DFT results

At the r²SCAN level, Al₆Y (space group No. 125) shows an average DOS within approximately ±0.4 eV of the Fermi level of 0.266 states/eV per atom.